Calculated properties

amorphous multicomponent oxide with In, Ga and Zn cations in a mole ratio of 1:1:2, O atom (neighbours Ga at 1.82 Å (which has 3 O), Zn at 1.92 Å (4 O), In at 2.14 Å (6 O); 2.72 Å from the defect) at an O vacancy (charge +1; the missing O was bonded to 1 Ga and 3 Zn; nearest metals Ga at 1.6 Å, Zn at 2.0 Å, Zn at 2.1 Å, Zn at 2.3 Å and Zn at 3.3 Å) | LAK on r2SCAN geometries (remark: not checked against measurements; a learned potential made the glass; this form is never the stable one in HSE06) | oxygen-17 isotropic hyperfine coupling (HFC): -41.6 MHz | smallest-magnitude ¹⁷O A-tensor principal component: -29.8 MHz | intermediate-magnitude principal value of the ¹⁷O hyperfine tensor: -30.3 MHz | principal ¹⁷O HFCC (largest in magnitude): -64.8 MHz
a-InGaZnO₄ model prepared by cooling at 270 K/ps, O atom (neighbours Ga at 1.82 Å (which has 4 O), In at 2.11 Å (5 O), In at 2.12 Å (4 O); 2.46 Å from the defect) at an O vacancy holding one H (charge 0; as H on metal; the missing O was bonded to 1 In, 1 Ga and 1 Zn; nearest metals Zn at 1.7 Å, In at 2.1 Å, Ga at 2.5 Å, Zn at 3.2 Å and Zn at 3.5 Å) | r2SCAN meta-GGA (remark: not checked against measurements; a learned potential made the glass; this form is never the stable one in HSE06) | oxygen-17 isotropic hyperfine coupling (HFC): -38.7 MHz | smallest-magnitude ¹⁷O A-tensor principal component: -28.1 MHz | intermediate-magnitude principal value of the ¹⁷O hyperfine tensor: -28.2 MHz | principal ¹⁷O HFCC (largest in magnitude): -59.8 MHz
amorphous Ga-Zn oxide (Ga:Zn = 1:1), O atom (neighbours Ga at 1.84 Å (which has 4 O), Ga at 1.87 Å (4 O), Zn at 1.98 Å (3 O); 3.26 Å from the defect) at an O vacancy (charge +1; the missing O was bonded to 1 Ga and 2 Zn; nearest metals Zn at 1.6 Å, Zn at 2.0 Å, Ga at 2.8 Å, Ga at 3.2 Å and Ga at 3.4 Å) | HSE06 on r2SCAN geometries (remark: not checked against measurements; a learned potential made the glass; this form is never the stable one in HSE06) | oxygen-17 isotropic hyperfine coupling (HFC): -42.6 MHz | smallest-magnitude ¹⁷O A-tensor principal component: -34.9 MHz | intermediate-magnitude principal value of the ¹⁷O hyperfine tensor: -35.2 MHz | principal ¹⁷O HFCC (largest in magnitude): -57.7 MHz
amorphous indium gallium oxide with an atomic In:Ga ratio of 1:5, O atom (neighbours Ga at 1.85 Å (which has 2 O), Ga at 1.88 Å (5 O), Ga at 1.93 Å (5 O); 3.0 Å from the defect) at an O vacancy holding one H (charge 0; as H on metal; the missing O was bonded to 3 Ga; nearest metals Ga at 1.8 Å, Ga at 2.1 Å, Ga at 2.3 Å, Ga at 3.2 Å and Ga at 3.3 Å) | r2SCAN meta-GGA (remark: not checked against measurements; a learned potential made the glass; it may ionize in a larger cell; this form is never the stable one in HSE06) | oxygen-17 isotropic hyperfine coupling (HFC): -71.0 MHz | smallest-magnitude ¹⁷O A-tensor principal component: -60.3 MHz | intermediate-magnitude principal value of the ¹⁷O hyperfine tensor: -60.8 MHz | principal ¹⁷O HFCC (largest in magnitude): -91.9 MHz
amorphous multicomponent oxide with In, Ga and Zn cations in a mole ratio of 5:1:3, O atom (neighbours Ga at 1.86 Å (which has 4 O), Zn at 1.97 Å (4 O), In at 2.19 Å (5 O), In at 2.35 Å (6 O); 3.06 Å from the defect) at an O vacancy holding one H (charge 0; as H on metal; the missing O was bonded to 2 In, 1 Ga and 1 Zn; nearest metals In at 2.0 Å, In at 2.0 Å, In at 2.6 Å, In at 3.3 Å and Ga at 3.5 Å) | r2SCAN meta-GGA (remark: not checked against measurements; a learned potential made the glass; the structure isn't a minimum in HSE06; it may ionize in a larger cell; this form is never the stable one in HSE06) | oxygen-17 isotropic hyperfine coupling (HFC): -41.0 MHz | smallest-magnitude ¹⁷O A-tensor principal component: -33.4 MHz | intermediate-magnitude principal value of the ¹⁷O hyperfine tensor: -33.4 MHz | principal ¹⁷O HFCC (largest in magnitude): -56.3 MHz
amorphous Ga2O3, O atom (neighbours Ga at 1.86 Å (which has 4 O), Ga at 1.87 Å (3 O), Ga at 1.95 Å (5 O); 2.95 Å from the defect) at an O vacancy (charge +1; the missing O was bonded to 3 Ga; nearest metals Ga at 1.7 Å, Ga at 2.5 Å, Ga at 2.6 Å, Ga at 3.6 Å and Ga at 3.6 Å) | r2SCAN meta-GGA (remark: not checked against measurements; a learned potential made the glass; this form is never the stable one in HSE06) | oxygen-17 isotropic hyperfine coupling (HFC): -75.0 MHz | smallest-magnitude ¹⁷O A-tensor principal component: -66.0 MHz | intermediate-magnitude principal value of the ¹⁷O hyperfine tensor: -66.4 MHz | principal ¹⁷O HFCC (largest in magnitude): -92.5 MHz
amorphous indium zinc oxide with an atomic In:Zn ratio of 1:1, O atom (neighbours Zn at 1.97 Å (which has 4 O), In at 2.05 Å (5 O), In at 2.11 Å (6 O); 2.39 Å from the defect) at interstitial H (charge 0; as H on metal; nearest metals Zn at 1.8 Å, Zn at 1.8 Å, In at 2.9 Å, In at 3.0 Å and Zn at 3.2 Å) | HSE06 on r2SCAN geometries (remark: a learned potential made the glass; the structure isn't a minimum in HSE06; this form is never the stable one in HSE06) | oxygen-17 isotropic hyperfine coupling (HFC): -23.0 MHz | smallest-magnitude ¹⁷O A-tensor principal component: 2.8 MHz | intermediate-magnitude principal value of the ¹⁷O hyperfine tensor: 3.4 MHz | principal ¹⁷O HFCC (largest in magnitude): -75.2 MHz
amorphous gallium zinc oxide with an atomic Ga:Zn ratio of 1:5, O atom (neighbours Zn at 1.96 Å (which has 3 O), Zn at 2.01 Å (3 O), Zn at 2.03 Å (4 O), Zn at 2.20 Å (4 O); 2.89 Å from the defect) at an O vacancy (charge +1; the missing O was bonded to 4 Zn; nearest metals Zn at 1.6 Å, Zn at 2.1 Å, Zn at 2.7 Å, Zn at 2.7 Å and Ga at 3.2 Å) | HSE06 on r2SCAN geometries (remark: not checked against measurements; a learned potential made the glass; this form is never the stable one in HSE06) | oxygen-17 isotropic hyperfine coupling (HFC): -71.8 MHz | smallest-magnitude ¹⁷O A-tensor principal component: -61.0 MHz | intermediate-magnitude principal value of the ¹⁷O hyperfine tensor: -61.8 MHz | principal ¹⁷O HFCC (largest in magnitude): -92.5 MHz
amorphous In-Ga-Zn oxide (In:Ga:Zn = 1:3:6), O atom (neighbours Ga at 1.86 Å (which has 3 O), Zn at 1.95 Å (4 O), Zn at 1.99 Å (4 O), Zn at 2.20 Å (5 O); 2.77 Å from the defect) at an O vacancy (charge +1; the missing O was bonded to 1 Ga and 2 Zn; nearest metals Ga at 1.6 Å, Zn at 1.7 Å, Zn at 2.6 Å, Ga at 3.0 Å and Zn at 3.7 Å) | LAK on r2SCAN geometries (remark: not checked against measurements; a learned potential made the glass; this form is never the stable one in HSE06) | oxygen-17 isotropic hyperfine coupling (HFC): -37.9 MHz | smallest-magnitude ¹⁷O A-tensor principal component: -24.8 MHz | intermediate-magnitude principal value of the ¹⁷O hyperfine tensor: -25.1 MHz | principal ¹⁷O HFCC (largest in magnitude): -63.9 MHz
amorphous In-Ga oxide (In:Ga = 1:1), O atom (neighbours Ga at 1.85 Å (which has 4 O), Ga at 1.86 Å (3 O), In at 2.16 Å (5 O); 2.89 Å from the defect) at an O vacancy (charge +1; the missing O was bonded to 3 Ga; nearest metals Ga at 2.0 Å, Ga at 2.0 Å, Ga at 2.4 Å, In at 3.4 Å and Ga at 3.7 Å) | r2SCAN meta-GGA (remark: not checked against measurements; a learned potential made the glass; it may ionize in a larger cell; this form is never the stable one in HSE06) | oxygen-17 isotropic hyperfine coupling (HFC): -93.0 MHz | smallest-magnitude ¹⁷O A-tensor principal component: -85.0 MHz | intermediate-magnitude principal value of the ¹⁷O hyperfine tensor: -85.0 MHz | principal ¹⁷O HFCC (largest in magnitude): -108 MHz
amorphous In-Ga-Zn oxide (In:Ga:Zn = 1:2:1), O atom (neighbours Ga at 1.84 Å (which has 3 O), Zn at 1.96 Å (4 O), In at 2.23 Å (6 O); 3.27 Å from the defect) at an O vacancy (charge +1; the missing O was bonded to 2 In and 1 Ga; nearest metals Ga at 1.9 Å, In at 2.2 Å, In at 2.3 Å, Zn at 2.9 Å and In at 3.7 Å) | r2SCAN meta-GGA (remark: not checked against measurements; a learned potential made the glass; this form is never the stable one in HSE06) | oxygen-17 isotropic hyperfine coupling (HFC): -33.6 MHz | smallest-magnitude ¹⁷O A-tensor principal component: -25.1 MHz | intermediate-magnitude principal value of the ¹⁷O hyperfine tensor: -25.4 MHz | principal ¹⁷O HFCC (largest in magnitude): -50.3 MHz
amorphous multicomponent oxide with In, Ga and Zn cations in a mole ratio of 5:1:6, O atom (neighbours Ga at 1.94 Å (which has 4 O), Zn at 1.99 Å (4 O), Zn at 2.00 Å (4 O), Zn at 2.10 Å (4 O); 2.54 Å from the defect) at interstitial H (charge 0; as H on metal; nearest metals Ga at 1.8 Å, Zn at 2.6 Å, Zn at 2.7 Å, Ga at 2.7 Å and In at 3.1 Å) | HSE06 on r2SCAN geometries (remark: a learned potential made the glass; this form is never the stable one in HSE06) | oxygen-17 isotropic hyperfine coupling (HFC): -30.9 MHz | smallest-magnitude ¹⁷O A-tensor principal component: -20.0 MHz | intermediate-magnitude principal value of the ¹⁷O hyperfine tensor: -20.0 MHz | principal ¹⁷O HFCC (largest in magnitude): -52.7 MHz
amorphous multicomponent oxide with In, Ga and Zn cations in a mole ratio of 2:1:3, O atom (neighbours Zn at 1.99 Å (which has 4 O), In at 2.17 Å (5 O), In at 2.17 Å (6 O), In at 2.22 Å (4 O); 2.69 Å from the defect) at an O vacancy holding one H (charge 0; as H on metal; the missing O was bonded to 3 In and 1 Zn; nearest metals In at 2.0 Å, In at 2.1 Å, Zn at 2.4 Å, Zn at 3.2 Å and Zn at 3.2 Å) | r2SCAN meta-GGA (remark: not checked against measurements; a learned potential made the glass; it may ionize in a larger cell; this form is never the stable one in HSE06) | oxygen-17 isotropic hyperfine coupling (HFC): -92.0 MHz | smallest-magnitude ¹⁷O A-tensor principal component: -81.0 MHz | intermediate-magnitude principal value of the ¹⁷O hyperfine tensor: -81.0 MHz | principal ¹⁷O HFCC (largest in magnitude): -114 MHz
amorphous multicomponent oxide with In, Ga and Zn cations in a mole ratio of 1:4:1, O atom (neighbours Ga at 1.82 Å (which has 4 O), Ga at 1.93 Å (3 O), In at 2.18 Å (5 O); 3.2 Å from the defect) at an O vacancy (charge +1; the missing O was bonded to 1 In and 3 Ga; nearest metals Ga at 1.8 Å, Ga at 2.1 Å, Ga at 2.5 Å, In at 2.5 Å and Ga at 3.2 Å) | HSE06 on r2SCAN geometries (remark: not checked against measurements; a learned potential made the glass; this form is never the stable one in HSE06) | oxygen-17 isotropic hyperfine coupling (HFC): -59.5 MHz | smallest-magnitude ¹⁷O A-tensor principal component: -46.3 MHz | intermediate-magnitude principal value of the ¹⁷O hyperfine tensor: -47.2 MHz | principal ¹⁷O HFCC (largest in magnitude): -85.0 MHz
amorphous gallium zinc oxide with an atomic Ga:Zn ratio of 1:2, O atom (neighbours Ga at 1.79 Å (which has 3 O), Zn at 1.94 Å (4 O), Zn at 1.96 Å (4 O); 3.13 Å from the defect) at an O vacancy (charge +1; the missing O was bonded to 1 Ga and 2 Zn; nearest metals Ga at 1.9 Å, Zn at 2.2 Å, Zn at 2.3 Å, Zn at 3.3 Å and Zn at 3.4 Å) | r2SCAN meta-GGA (remark: not checked against measurements; a learned potential made the glass; this form is never the stable one in HSE06) | oxygen-17 isotropic hyperfine coupling (HFC): -41.1 MHz | smallest-magnitude ¹⁷O A-tensor principal component: -31.6 MHz | intermediate-magnitude principal value of the ¹⁷O hyperfine tensor: -31.9 MHz | principal ¹⁷O HFCC (largest in magnitude): -59.8 MHz
amorphous gallium zinc oxide with an atomic Ga:Zn ratio of 5:1, O atom (neighbours Ga at 1.84 Å (which has 4 O), Ga at 1.86 Å (3 O), Ga at 1.94 Å (5 O); 3.21 Å from the defect) at an O vacancy holding one H (charge 0; as H on metal; the missing O was bonded to 3 Ga; nearest metals Ga at 1.6 Å, Ga at 1.8 Å, Ga at 2.0 Å, Ga at 3.5 Å and Ga at 3.5 Å) | HSE06 on r2SCAN geometries (remark: not checked against measurements; a learned potential made the glass; the structure isn't a minimum in HSE06; this form is never the stable one in HSE06) | oxygen-17 isotropic hyperfine coupling (HFC): -37.5 MHz | smallest-magnitude ¹⁷O A-tensor principal component: -24.7 MHz | intermediate-magnitude principal value of the ¹⁷O hyperfine tensor: -24.9 MHz | principal ¹⁷O HFCC (largest in magnitude): -62.9 MHz
amorphous multicomponent oxide with In, Ga and Zn cations in a mole ratio of 4:2:3, O atom (neighbours Zn at 2.00 Å (which has 4 O), In at 2.19 Å (5 O), In at 2.21 Å (4 O), In at 2.23 Å (6 O); 3.14 Å from the defect) at an O vacancy (charge +1; the missing O was bonded to 1 In and 2 Ga; nearest metals Ga at 1.8 Å, In at 1.9 Å, Ga at 2.9 Å, In at 3.0 Å and Zn at 3.3 Å) | HSE06 on r2SCAN geometries (remark: not checked against measurements; a learned potential made the glass; this form is never the stable one in HSE06) | oxygen-17 isotropic hyperfine coupling (HFC): -39.2 MHz | smallest-magnitude ¹⁷O A-tensor principal component: -28.9 MHz | intermediate-magnitude principal value of the ¹⁷O hyperfine tensor: -29.1 MHz | principal ¹⁷O HFCC (largest in magnitude): -59.6 MHz
amorphous multicomponent oxide with In, Ga and Zn cations in a mole ratio of 3:1:1, O atom (neighbours Zn at 1.99 Å (which has 4 O), Zn at 2.08 Å (5 O), In at 2.17 Å (5 O), Zn at 2.22 Å (4 O); H at 1.99 Å; 1.99 Å from the defect) with the most spin in its sphere at interstitial H (charge 0; as H on metal; nearest metals In at 1.9 Å, Ga at 2.0 Å, Zn at 2.4 Å, In at 3.5 Å and Zn at 3.6 Å) | HSE06 on r2SCAN geometries (remark: a learned potential made the glass; the structure isn't a minimum in HSE06; this form is never the stable one in HSE06) | oxygen-17 isotropic hyperfine coupling (HFC): -53.0 MHz | smallest-magnitude ¹⁷O A-tensor principal component: 11.0 MHz | intermediate-magnitude principal value of the ¹⁷O hyperfine tensor: 12.0 MHz | principal ¹⁷O HFCC (largest in magnitude): -181 MHz